Calculations on rhombohedral Sc2CF2 [R-3m] with HSE12 yield a computed Eg^dir of 2.717 eV.

Calculations on the (110) tetragonal FeCo2Pt3Ni2 surface [P4mm] (3.8 Å thick layer) with PBEsol yield a computed bandgap energy of 0.00 eV.

Calculations on V substituting for Mo (next to 2 N) in Ta3Mo3CN3 [P4mm] (1 in 12) with HSE06 yield a DOS within ~0.4 eV of EF of 0.333 states/eV per atom.

Calculations on monoclinic SrPd [P21/m] with MS0 yield a DOS within ~0.4 eV of EF of 0.343 states/eV per atom.

With Stillinger-Weber (force field), we obtain for monoclinic Cd2Hg2Zn4Se5S3 [Pm] an atomic volume of 24.1 Å³ per atom.

Calculations on a phosphorus substitutional on tellurium in monoclinic CsAlTe2 [C2/c] (substituted fraction x = 1/24) with PBEsol yield a net spin magnetisation per cell of 1 μB and a maximum atom-resolved spin moment of 0.342 μB.

With PBEsol, we obtain for the (11-20) rhombohedral CoAg2Cu surface [R3m] (4.1 Å thick layer) a surface energy σ of 1.43 J/m².

Calculations on the (110) tetragonal Sc3RhNi2 surface [P4/mmm] (6.6 Å thick layer) with PBEsol yield a DOS within ~0.2 eV of EF of 0.695 states/eV per atom.

Calculations on the (001) tetragonal WRu2 surface [I41/amd] (17.6 Å thick layer) with r²SCAN+rVV10 (remark: doubtful: it includes the strain energy of another functional's geometry) yield a surface energy σ of 3.80 J/m².

Calculations on the (101) tetragonal MgB2S4 surface [I4/m] (12.3 Å thick layer) with r²SCAN+D3(BJ)-ATM yield a surface energy σ of 0.40 J/m².

With HSE06, we obtain for the (101) tetragonal Ir2AuSi2 surface [I4/mmm] (3.5 Å thick layer) (remark: doubtful) a DOS within ~0.2 eV of EF of 0.261 states/eV per atom.

Calculations on the (010) orthorhombic Ti5WGe2Si2 surface [Cmmm] (8.7 Å thick layer) with r2SCAN yield a work function φ of 3.87 eV.

With WC, we obtain for orthorhombic FeOsIn6 [Pmn21] (remark: doubtful: it includes the strain energy of another functional's geometry) a mixing enthalpy with respect to P42/mnm OsIn3 and P42/mnm FeIn3 of 2.460 meV/atom.

Calculations on monoclinic BaLaAgS3 [P21/m] with r2SCAN yield a hole effective mass (harmonic mean over directions) of 0.794 m_e.

With LDA, we obtain for orthorhombic TiNiCu4Al2 [Pmmm] a DOS within ~0.4 eV of EF of 0.587 states/eV per atom.

Calculations on the neutral palladium self-interstitial in monoclinic KGdPdO3 [C2/m] (36-atom host supercell, chemical potentials taken from the elemental phases) with PBEsol yield an E_form of 2.60 eV.

With HSE06, we obtain for In substituting for Hf in a sheet of HfSHBr (1 in 9) (remark: doubtful: it includes the strain energy of another functional's geometry) a substitution energy of 5.46 eV.

Calculations on cubic VCo7 [Fm-3m] with r2SCAN (remark: doubtful) yield a DOS within ~0.4 eV of EF of 0.824 states/eV per atom, a spin polarization ratio near the Fermi energy of -66.26 % and a maximum atom-resolved spin moment of 2.041 μB.

With HSE06, we obtain for the (010) orthorhombic HfCo6Zn5 surface [Cmmm] (12.2 Å thick layer) (remark: doubtful: the cells may be in different spin or electronic states, so their differences needn't come from the stated change) a work function φ of 4.58 eV.

Calculations on Hf substituting for V in D022 VAl3 [I4/mmm] (1 in 9) with r²SCAN+rVV10 yield a DOS within ~0.4 eV of EF of 0.271 states/eV per atom.

Calculations on the (110) surface of CaHe2ZrF6 [Fm-3m] (6.0 Å film) with HSE06 yield a mean nearest-neighbour distance of 2.189 Å, a geometric slab thickness excluding atomic radii of 6.017 Å and a closest atom–atom distance of 1.901 Å.

Calculations on a chlorine substitutional on boron in tetragonal Cr2B (substituted fraction x = 1/8) with HISS yield a DOS within ~0.4 eV of EF of 0.442 states/eV per atom.

With PET-OMAD-S (machine-learned potential), we obtain for monoclinic La2CuSi2 [C2/m] (remark: without LO-TO splitting) a highest Γ-point phonon frequency of 390 1/cm.

Calculations on tetragonal Ca2NbNi3As4 [P-4m2] with optPBE-vdW yield a DOS within ~0.4 eV of EF of 0.499 states/eV per atom.